r2SCAN+D3(BJ) run on Rb6H4ClF in C2/m finished: formation energy per atom = -1.04 eV atom⁻¹
v2-sregTM run on tetragonal Mg₂ScCd in I4/mmm finished: N(E) within ~0.2 eV of EF = 0.482 states/eV per atom